Compound, Case, Method, Remark, Result
amorphous In-Ga-Zn oxide (In:Ga:Zn = 2:2:1), "O atom (bonded to 1 In and 2 Ga; 2.98 Å from the defect) at interstitial H (charge -1; as a hydroxyl; nearest metals Zn at 2.3 Å, Ga at 2.4 Å, Ga at 2.4 Å, In at 2.8 Å and In at 2.9 Å)", r2SCAN, "such values missed their lab check; a learned potential made the glass; it may ionize in a larger cell; metals trap two of the electrons, and in HSE06 such forms are almost never as stable as charge +1", quadrupole coupling C_Q of ¹⁷O 5.49 MHz; field-gradient asymmetry η 0.74
a-InGaZnO4 (cooling rate 3 K/ps), "O atom (bonded to 3 Ga; to 2 Ga and 1 Zn without the defect; 1.52 Å from the defect) at an O vacancy holding one H (charge +1; as H on metal; the missing O was bonded to 3 Ga; nearest metals Ga at 1.6 Å, Ga at 2.1 Å, Ga at 2.7 Å, Ga at 2.8 Å and In at 3.3 Å)", HSE06 on r2SCAN geometries, such values missed their lab check; a learned potential made the glass; includes a lasting rearrangement of the glass, quadrupole coupling C_Q of ¹⁷O 5.58 MHz
amorphous indium-zinc oxide (1:1 In:Zn), "O atom (bonded to 3 In and 1 Zn at 2.05 to 2.39 Å), quenched, defect-free, sample ID 4", r2SCAN with semicore states, such values missed their lab check; a learned potential made the glass, quadrupole coupling C_Q of ¹⁷O 2.48 MHz
amorphous In-Ga-Zn oxide (In:Ga:Zn = 10:1:1), "O atom (bonded to 2 In and 1 Zn at 1.91 to 2.04 Å), defect-free, quenched sample 4", LAK on r2SCAN geometries, such values missed their lab check; a learned potential made the glass, quadrupole coupling C_Q of ¹⁷O 4.06 MHz
amorphous gallium-zinc oxide (2:1 Ga:Zn), "O atom (bonded to 2 Ga and 1 Zn at 1.84 to 2.01 Å), quenched, defect-free, sample ID 2", r2SCAN, such values missed their lab check; a learned potential made the glass, quadrupole coupling C_Q of ¹⁷O 5.41 MHz; field-gradient asymmetry η 0.36
amorphous-phase Ga2O3, "O atom (bonded to 3 Ga; 2.59 Å from the defect) at an O vacancy (charge 0; the missing O was bonded to 3 Ga; nearest metals Ga at 1.5 Å, Ga at 1.7 Å, Ga at 2.2 Å, Ga at 3.3 Å and Ga at 3.5 Å)", HSE06 on r2SCAN geometries, such values missed their lab check; a learned potential made the glass, quadrupole coupling C_Q of ¹⁷O 5.73 MHz
amorphous In-Ga-Zn oxide (In:Ga:Zn = 1:3:6), "O atom (bonded to 1 In, 1 Ga and 2 Zn at 2.01 to 2.19 Å), defect-free, quenched sample 2", LAK on r2SCAN geometries, "such values missed their lab check; a learned potential made the glass; the sign means little, as η is near 1", quadrupole coupling C_Q of ¹⁷O 2.50 MHz
a-In–Ga–Zn–O with cation ratio In:Ga:Zn = 2:1:2, "O atom (bonded to 3 In and 1 Zn at 2.07 to 2.18 Å), quenched, defect-free, sample ID 4", r2SCAN, such values missed their lab check; a learned potential made the glass, quadrupole coupling C_Q of ¹⁷O 1.64 MHz; field-gradient asymmetry η 0.78
amorphous In-Zn oxide (In:Zn = 1:3), "O atom (bonded to 1 In and 4 Zn at 2.00 to 2.34 Å), defect-free, quenched sample 2", r2SCAN, such values missed their lab check; a learned potential made the glass, quadrupole coupling C_Q of ¹⁷O 2.41 MHz; field-gradient asymmetry η 0.47
amorphous In-Ga-Zn oxide (In:Ga:Zn = 2:1:1), "O atom (bonded to 4 In; 3.34 Å from the defect) at interstitial H (charge -1; as a hydroxyl; nearest metals Zn at 2.5 Å, Zn at 2.6 Å, In at 2.6 Å, In at 2.8 Å and Ga at 2.8 Å)", r2SCAN, "such values missed their lab check; a learned potential made the glass; metals trap two of the electrons, and in HSE06 such forms are almost never as stable as charge +1; includes a lasting rearrangement of the glass; the sign means little, as η is near 1", quadrupole coupling C_Q of ¹⁷O 2.93 MHz; field-gradient asymmetry η 0.97
a-In–Ga–Zn–O with cation ratio In:Ga:Zn = 2:3:1, "O atom (bonded to 1 In, 2 Ga and 1 Zn; to 1 In and 3 Ga without the defect; 2.59 Å from the defect) at an O vacancy holding one H (charge -1; as H on metal; the missing O was bonded to 1 In, 2 Ga and 1 Zn; nearest metals Zn at 1.5 Å, Ga at 1.8 Å, Ga at 2.1 Å, Zn at 2.6 Å and In at 3.6 Å)", HSE06 on r2SCAN geometries, "such values missed their lab check; a learned potential made the glass; metals trap two of the electrons, and in HSE06 such forms are almost never as stable as charge +1; the sign means little, as η is near 1", quadrupole coupling C_Q of ¹⁷O 4.62 MHz
a-In–Ga–Zn–O with cation ratio In:Ga:Zn = 2:1:3, "O atom (neighbours Zn at 1.94 Å (which has 4 O), In at 2.15 Å (5 O), Zn at 2.16 Å (5 O), In at 2.24 Å (5 O); 3.34 Å from the defect) at an O vacancy holding one H (charge +1; as H on metal; the missing O was bonded to 1 In and 2 Zn; nearest metals Zn at 2.0 Å, Zn at 2.2 Å, In at 2.5 Å, Zn at 3.0 Å and In at 3.1 Å)", HSE06 on r2SCAN geometries, such values missed their lab check; a learned potential made the glass, quadrupole coupling C_Q of ¹⁷O -3.99 MHz; field-gradient asymmetry η 0.88
amorphous In-Ga-Zn oxide (In:Ga:Zn = 3:1:1), "O atom (bonded to 3 In and 1 Ga; 3.12 Å from the defect) at interstitial H (charge -1; as a hydroxyl; nearest metals In at 2.7 Å, In at 2.7 Å, In at 2.9 Å, In at 3.0 Å and Ga at 3.0 Å)", r2SCAN, "such values missed their lab check; a learned potential made the glass; metals trap two of the electrons, and in HSE06 such forms are almost never as stable as charge +1; the sign means little, as η is near 1", quadrupole coupling C_Q of ¹⁷O -1.42 MHz; field-gradient asymmetry η 0.94
amorphous In-Ga-Zn oxide (In:Ga:Zn = 1:4:1), "O atom (bonded to 3 Ga; 3.89 Å from the defect) at interstitial H (charge -1; as a hydroxyl; nearest metals Ga at 2.4 Å, Ga at 2.5 Å, Ga at 2.9 Å, In at 3.1 Å and Ga at 3.3 Å)", r2SCAN, "such values missed their lab check; a learned potential made the glass; metals trap two of the electrons, and in HSE06 such forms are almost never as stable as charge +1", quadrupole coupling C_Q of ¹⁷O 5.81 MHz; field-gradient asymmetry η 0.80
amorphous Ga-Zn oxide (Ga:Zn = 1:1), "O atom (bonded to 3 Zn at 1.84 to 1.91 Å), defect-free, quenched sample 2", HSE06 on r2SCAN geometries, such values missed their lab check; a learned potential made the glass, quadrupole coupling C_Q of ¹⁷O 5.09 MHz
amorphous In-Ga-Zn oxide (In:Ga:Zn = 4:2:3), "O atom (bonded to 2 In and 2 Zn at 1.90 to 2.27 Å), defect-free, quenched sample 1", HSE06 on r2SCAN geometries, "such values missed their lab check; a learned potential made the glass; the sign means little, as η is near 1", quadrupole coupling C_Q of ¹⁷O -1.34 MHz
a-In–Ga–Zn–O with cation ratio In:Ga:Zn = 1:2:1, "O atom (bonded to 1 In and 2 Ga; 2.74 Å from the defect) at an O vacancy (charge +2; the missing O was bonded to 2 Ga and 1 Zn; nearest metals Zn at 2.1 Å, Ga at 2.7 Å, Ga at 2.9 Å, Ga at 3.3 Å and Ga at 3.3 Å)", r2SCAN, such values missed their lab check; a learned potential made the glass; includes a lasting rearrangement of the glass, quadrupole coupling C_Q of ¹⁷O 4.93 MHz; field-gradient asymmetry η 0.33
amorphous gallium-zinc oxide (1:5 Ga:Zn), "O atom (bonded to 4 Zn; 2.91 Å from the defect) at an O vacancy holding one H (charge +1; as H on metal; the missing O was bonded to 4 Zn; nearest metals Zn at 1.8 Å, Zn at 1.9 Å, Zn at 1.9 Å, Zn at 2.7 Å and Ga at 3.8 Å)", HSE06 on r2SCAN geometries, such values missed their lab check; a learned potential made the glass, quadrupole coupling C_Q of ¹⁷O -2.06 MHz
amorphous indium-zinc oxide (1:5 In:Zn), "O atom (bonded to 2 In and 3 Zn at 1.99 to 2.60 Å), quenched, defect-free, sample ID 1", HSE06 on r2SCAN geometries, "such values missed their lab check; a learned potential made the glass; the sign means little, as η is near 1", quadrupole coupling C_Q of ¹⁷O -2.97 MHz
a-In–Ga–Zn–O with cation ratio In:Ga:Zn = 4:1:1, "O atom (bonded to 3 In at 2.06 to 2.17 Å), quenched, defect-free, sample ID 2", LAK on r2SCAN geometries, such values missed their lab check; a learned potential made the glass, quadrupole coupling C_Q of ¹⁷O 4.49 MHz
a-In–Ga–Zn–O with cation ratio In:Ga:Zn = 5:1:6, "O atom (bonded to 2 In, 1 Ga and 1 Zn; 3.05 Å from the defect) at an O vacancy holding one H (charge +1; as H on metal; the missing O was bonded to 1 In and 3 Zn; nearest metals Zn at 1.8 Å, In at 2.1 Å, Zn at 2.4 Å, Zn at 2.4 Å and In at 3.6 Å)", r2SCAN, such values missed their lab check; a learned potential made the glass, quadrupole coupling C_Q of ¹⁷O 1.78 MHz; field-gradient asymmetry η 0.79
a-In–Ga–Zn–O with cation ratio In:Ga:Zn = 1:1:2, "O atom (bonded to 2 In, 1 Ga and 1 Zn; 3.36 Å from the defect) at interstitial H (charge +1; as a hydroxyl; nearest metals Zn at 2.5 Å, Zn at 2.6 Å, In at 2.8 Å, Zn at 2.8 Å and Zn at 2.9 Å)", HSE06 on r2SCAN geometries, such values missed their lab check; a learned potential made the glass, quadrupole coupling C_Q of ¹⁷O 3.30 MHz
a-In–Ga–Zn–O with cation ratio In:Ga:Zn = 1:3:2, "O atom (bonded to 1 In, 1 Ga and 2 Zn at 1.94 to 2.30 Å), quenched, defect-free, sample ID 5", r2SCAN, "such values missed their lab check; a learned potential made the glass; the sign means little, as η is near 1", quadrupole coupling C_Q of ¹⁷O 2.08 MHz; field-gradient asymmetry η 0.92
amorphous In-Ga-Zn oxide (In:Ga:Zn = 3:2:1), "O atom (neighbours In at 2.19 Å (which has 6 O), In at 2.19 Å (5 O), In at 2.23 Å (5 O), In at 2.50 Å (6 O), In at 2.54 Å (5 O); 2.64 Å from the defect) at interstitial H (charge -1; as H on metal; nearest metals In at 1.7 Å, In at 2.0 Å, Ga at 2.6 Å, Ga at 2.7 Å and Ga at 3.5 Å)", r2SCAN, such values missed their lab check; a learned potential made the glass; usually not the lowest form at this charge, quadrupole coupling C_Q of ¹⁷O 2.86 MHz; field-gradient asymmetry η 0.18